Calculated properties

Within HISS, the (311) surface of Cu3Ge [Pm-3m] (11.0 Å film) is found to have an electron work function of 4.5 eV. When Cu3Ge (ε1, orthorhombic, Pmmn) is measured, the work function is 4.47 eV (film, epitaxial on c-plane sapphire, average, calibrated against HOPG, KPFM).

Within DFT-HSE06, the (10-10) surface plane of Co3RuNb2 [P6_3/mmc] (film 8.2 angstroms in thickness) (remark: doubtful) is found to have an electron work function of 4.0 eV.

Within DFT-HSE06, the (110) surface plane of Pd3CoFe2 [P4/mmm] (film 3.7 angstroms in thickness) (remark: doubtful: the cells may be in different spin or electronic states, so their differences needn't come from the stated change) is found to have an electron work function of 4.6 eV.

Within DFT-PBEsol, the (100) surface plane of NiPt2W [I4/mmm] (film 3.8 angstroms in thickness) is found to have an electron work function of 5.5 eV.

Within DFT-PBEsol, the (010) surface of CoPd3Ni3 [Imm2] (8.9 Å film) is found to have an electron work function of 5.0 eV.

The (110) surface plane of Mn5V4Nb [P4/mmm] (film 8.1 angstroms in thickness) was studied in DFT-r2SCAN (remark: doubtful), where its electron work function equals 4.6 eV.

The (110) surface plane of ZnAgSc4 [P4/mmm] (film 4.6 angstroms in thickness) was studied in mBEEF, where its electron work function equals 3.2 eV.

Within DFT-r2SCAN, a (001)-oriented slab of Sn7Au2Ni4 (film thickness ~8 Å, plane indexed on the ordered lattice) is found to have an electron work function of 4.8 eV.

Within AM05, the (010) surface of Zr2Mo3Si4 [P21/c] (10.1 Å film) is found to have an electron work function of 3.4 eV.

The (11-20) surface plane of Ni2PdPt [R3m] (film 8.0 angstroms in thickness) was studied in DFT-PBEsol, where its electron work function equals 4.9 eV.

Within DFT-r2SCAN, the (10-10) surface plane of MoCoAs2 [P6_3/mmc] (film 11.8 angstroms in thickness) is found to have an electron work function of 4.8 eV.

Within DFT-r2SCAN, a (010)-oriented slab of CN (thickness ~11 Å, Si replacing the outermost C atoms) is found to have an electron work function of 5.4 eV.